r2SCAN gives orthorhombic Ca5Pt (Pnma) a plasma frequency of 2.51 eV, a r.m.s. Fermi speed of 3.33 ×10⁵ m/s, a resistivity–mean free path product (ρλ) of 27.9 ×10⁻¹⁶ Ω m², a minimum plasma frequency of 2.28 eV, a maximum plasma frequency of 2.80 eV and a best-axis ρλ of 23.6 ×10⁻¹⁶ Ω m².